Simulation summary

Formula & Space group & Method & Remark & Enthalpy of formation [eV/atom] \\
\hline
monoclinic AgP3O8 & C2/m & MACE-MPA-0 (machine-learned potential) & - & -1.9 \\
monoclinic ordered Hf2.5Zr3.5FeNi & C2 & r²SCAN & doubtful: it includes the strain energy of another functional's geometry & -0.1 \\
orthorhombic VMoGe4 & Cmme & BEEF-vdW & - & -0.1 \\
monoclinic ordered Cd0.8Zn0.2Se0.6S0.4 & C2 & GGA-PBEsol & - & -0.6 \\